Calculated properties

Ga2CaSr2Ge2 [Immm, No. 71] | r2SCAN-L | density of states within about 0.2 eV of the Fermi level 0.273 states/eV per atom